First-principles data

- O(2×1)/W(110) with threefold-hollow adsorption at θ_O = 0.5, surface W atom (bonded to O and 10 W, and to N of the adsorbate; 1.1 Å below the adsorbate-free surface's top heavy atom) beside the adsorbed product of the step NH3 → NH2* + H* (NH3 dissociates at a bond to H), surface concentration Γ = 0.88 nm⁻²: r²SCAN on r²SCAN+rVV10 geometries (remark: the product may have lower forms) ground-state Bader charge of W 0.73 e, Bader charge on core-ionised W, counting the hole's positive charge 0.19 e